Simulation summary

According to DD-PBE0 on HSE06 geometries, a S$_\text{O}$-Zr$_\text{Hf}$ pair in m-HfO$_2$ (charge -1, spin 1/2, on the O site with 3 Hf at a mean 2.08 Å, about C1 symmetry, nucleus: Zr with 6 O at 2.18 to 2.28 Å and 1 S at 2.40 Å, part of the defect and with the most spin) (remark: not checked against measurements) has a ⁹¹Zr quadrupole coupling constant C$_Q$ of 26.7 MHz. At the r2SCAN level, an In atom (bonded to 4 O; to 5 O without the defect; 2.02 Å from the defect) at an O vacancy (charge 0; the missing O was bonded to 4 In; nearest metals In at 1.6 Å, In at 1.9 Å, In at 2.0 Å, In at 2.7 Å and In at 3.6 Å) in amorphous mixed oxide of indium, gallium and zinc in the atomic proportions 4:1:1 (remark: not checked against measurements; a learned potential made the glass; with the core hole its sign may differ) shows an initial-state In 1s core-level binding energy shift relative to the In average in the defect-free film of 0.72 eV and an In 1s BE shift (initial state only, same atom, defective minus pristine) of 0.52 eV. At the r2SCAN level, an In atom (bonded to 6 O; 3.73 Å from the defect) at an O vacancy holding two H (charge 0; as two H on metals; the missing O was bonded to 4 In; nearest metals In at 2.2 Å, In at 2.2 Å, In at 2.2 Å, In at 2.4 Å and In at 3.7 Å) in amorphous In-Ga oxide (In:Ga = 3:1) (remark: not checked against measurements; a learned potential made the glass; with the core hole its sign may differ) shows an initial-state In 1s core-level binding energy shift relative to the In average in the defect-free film of 0.33 eV and an In 1s BE shift (initial state only, same atom, defective minus pristine) of -0.05 eV. At the PBEsol ΔSCF on r2SCAN geometries level, Pt on Ga's site in β-Ga2O3 (space group C2/m) (charge +1, on the Ga site with 6 O at 1.94 to 2.07 Å, atom: O with 2 Ga at 1.86 to 1.97 Å and 1 Pt at 2.01 Å, 2.0 Å from the defect) (remark: such values missed their lab check) shows an oxygen 1s core-electron binding energy minus its value at the same site in the defect-free lattice of 0.79 eV and an O 1s core-level binding energy shift relative to the average over O sites in the perfect crystal of 0.57 eV. According to HSE06, an As$_\text{Si}$-Cl$_\text{C}$ pair in 4H-CSi (4H polytype, charge +1, spin 1/2, on the hexagonal site of C and the hexagonal site of Si, about Cs symmetry, nucleus: C with 4 Si at 1.88 to 1.89 Å, 4.4 Å from the atom with the most spin) has a ¹³C isotropic hyperfine parameter a$_{iso}$ of 23.2 MHz, a dipolar part of the ¹³C hyperfine interaction, (A∥ − A$_{iso}$)/2 of 1.40 MHz, a net spin within the atom's Voronoi cell of 0.015 electrons, a site-projected net spin of s character (PAW sphere) of 0.003 electrons and a p contribution to the site's PAW-sphere spin magnetisation of 0.007 electrons. According to RPBE//rev-vdW-DF2, N$_2$O* → N$_2$* + O* on Ir(111) already carrying 7.8 × 10¹⁴ CO/cm² (1.03 nm² surface supercell) (remark: not checked against measurements; the layer rearranges into a higher form than its reference, and a lower one may exist) has a reaction energy E$_{rxn}$, non-interacting separate adsorbates of -2.06 eV. At the harmonic transition-state theory on rev-vdW-DF2 level, the decomposition TiCl* ⟶ Ti* + Cl* over Si/Ti-terminated Ti$_5$Si$_3$(0001) (remark: this method missed its lab check on barriers; the program warned about an electronic state) shows a 300 °C reverse rate constant per site at unit coverages, log10(k/s⁻¹) of 5.6. At the r2SCAN level, F at the Σ5 (210)[001] symmetric tilt grain boundary in fcc Au (substituting for Au 3.1 Å from the boundary plane, one solute atom per 0.76 nm²) (remark: this method missed its lab check) shows an energy change on moving the solute from a substitutional site in bulk Au to the segregation site of -0.24 eV. At the r2SCAN level, an O atom (bonded to 1 In and 3 Zn; 3.24 Å from the defect) at an O vacancy with one H 3.9 Å away (charge -1; as H on metal; the missing O was bonded to 1 In and 3 Zn; the metals nearest to the vacant site are In at 1.7 Å, Zn at 1.8 Å, In at 2.4 Å, In at 2.5 Å and Zn at 3.2 Å) in amorphous indium zinc oxide with an atomic In:Zn ratio of 1:2 (remark: such values missed their lab check; a learned potential made the glass; it may ionize in a larger cell; metals trap two of the electrons, and in HSE06 such forms are almost never as stable as charge +1; includes a lasting rearrangement of the glass) shows a ¹⁷O quadrupolar coupling constant C_Q of -3.37 MHz and an asymmetry parameter of the nuclear quadrupole interaction of 0.74. At the r2SCAN on r2SCAN+rVV10 geometries level, an F atom (bonded to Si of the surface; F-surface Si 1.63 Å) of reacted SF6 (split into F4S (with no bond to the surface) and 2 × F (on Si)) on Si$_{0.5}$Ge$_{0.5}$(100) with OH and H coadsorbed at the Si and Ge sites, respectively, of every dimer, on alternate sides of the row (surface concentration Γ = 0.82 nm⁻²) (remark: one random arrangement of the alloy; other products may be lower) shows a ground-state Bader charge of F of -0.87 e, a Bader charge of F with the core hole (hole charge included) of -0.07 e and a Bader electron gain ΔN of the adsorbate in response to core ionization (overestimates the transferred charge) of 0.18. According to HSE06 ΔSCF on r2SCAN+rVV10 geometries, a C atom (in a molecule with no bond to the surface; bonded to 2 H and 2 C) of intact adsorbed (3-aminopropyl)triethoxysilane on trimethylsilylated α-cristobalite SiO$_2$(101) (2.4 OSiMe3/nm², 2.4 OH/nm²) (surface concentration Γ = 0.61 nm⁻²) (remark: its lab check passed, but had no case like this; one of several forms of this termination) has a C 1s BE (vs. E$_{vac}$ of the adsorbate-free surface, one-point calibration to experiment) of 289.74 eV. According to transition-state theory with Eckart tunneling on PBE0-D3(BJ)//ωB97X-D3(BJ), the vapor-phase oxidative addition (OA) step RhCl3 + HF → RhHCl3F (remark: the same calculation in ωB97M-V missed its lab check on rates; a ground state's spin is unsure; part of the path wasn't followed, so the barrier may be higher; needs a change of spin, so may be far slower; may be far slower at low pressure; a path in another spin may be far faster) has a log10 k (k in cm³ molecule⁻¹ s⁻¹, 100 °C, triplet path, high-pressure limit) of -33.3, a log10 k (k in cm³ molecule⁻¹ s⁻¹, 200 °C, triplet path, high-pressure limit) of -28.8, a log10 k (k in cm³ molecule⁻¹ s⁻¹, 300 °C, triplet path, high-pressure limit) of -25.8 and a log10 k (k in cm³ molecule⁻¹ s⁻¹, 400 °C, triplet path, high-pressure limit) of -23.7. At the PBEsol on HSE06 geometries level, Al on Ge's site in α-quartz GeO2 (space group P3121) (charge 0, spin 1/2, about C1 symmetry, nucleus: Ge with 4 O at 1.72 to 1.82 Å, 1.82 Å from the atom with the most spin) (remark: HSE06, which gave the structure, may spread the hole too far; the isotropic part lacks core polarization) shows an isotropic ⁷³Ge hyperfine constant of 11.5 MHz and a b(⁷³Ge) (hyperfine tensor with A∥ = a + 2b) of 0.24 MHz. At the rev-vdW-DF2//r2SCAN+rVV10 level, the reaction SnH2* → Sn* + H2(g) (elimination from an adsorbed fragment; the group's H leaves with one of its own H atoms) bridging neighbouring atoms of two dimers in one row (Ge and Ge) on otherwise clean germanium (001)-(2×1) surface (surface cell area 2.56 nm²) (remark: not checked against measurements; a state with two lone dangling bonds may have a lower, spin-polarized form; the surface rearranged as it relaxed) shows a reaction energy to the separated products of -0.08 eV, an energy of reaction to the adsorbed products (desorption not included) of -0.15 eV and a desorption energy E$_{des}$ (gaseous product) of 0.06 eV. According to r2SCAN, an O atom (bonded to 3 In and 1 Ga; 3.57 Å from the defect) at an O vacancy (charge 0; the missing O was bonded to 4 In; nearest metals In at 1.8 Å, In at 1.9 Å, In at 2.4 Å, In at 2.5 Å and Ga at 3.5 Å) in amorphous indium gallium oxide with an atomic In:Ga ratio of 2:1 (remark: not checked against measurements; a learned potential made the glass; with the core hole its sign may differ) has an initial-state O 1s core-level binding energy shift relative to the O average in the defect-free film of 0.11 eV and an O 1s BE shift (initial state only, same atom, defective minus pristine) of -0.05 eV. According to r2SCAN, interstitial Pt in α-Al2O3 (space group R-3c) (net spin 1 μB at charge -1 and 0 μB at charge -2, in a metastable form at charge -2) (remark: one charge is never the lowest (negative U)) has a generalized coordinate change ΔQ, charge states -1/-2 of 3.79 amu^½ Å and a peak atomic displacement for the -1/-2 charge-state pair of 0.47 Å.